Simulation summary

* monoclinic O2Zr, Sn hopping between interstitial positions, charge state 0: RPA+ on r2SCAN's orbitals (remark: this method missed its lab check) migration energy Em parallel to [1 0 1] 2.23 eV
* 4H-CSi, Hf hopping between interstitial positions, charge state 0: CCSD(T) embedded in RPA+ (remark: The lowest form's or the saddle's largest moves, in the smaller cell and then in HSE06, add up to over 0.8 Å, so HSE06's value is less sure; this method missed its lab check) (0 0 1) in-plane migration barrier 1.78 eV
* monoclinic HfO2, Ti hopping between interstitial positions, charge state +4: r2SCAN E_mig along [1 0 1] 2.39 eV, upper limit of the migration energy for three-dimensional diffusion 2.65 eV
* hexagonal BN, Li hopping between interstitial positions, charge state +1: CCSD(T) embedded in RPA+ (remark: this method missed its lab check) (0 0 1) in-plane migration barrier 0.46 eV
* β-Ga2O3, Au hopping between interstitial positions, charge state +1: HSE06 E_mig along [0 1 0] 0.69 eV
* corundum Al2O3, C hopping between interstitial positions, charge state -2: r2SCAN (remark: this method missed its lab check) 3D migration barrier 2.14 eV
* rutile GeO2, S hopping between interstitial positions, charge state 0: HSE06 E_mig along [0 0 1] 0.88 eV
* Si, Ti hopping between interstitial positions, charge state +1, unpaired electrons: 3: RPA+ on HSE06's orbitals 3D migration barrier 1.96 eV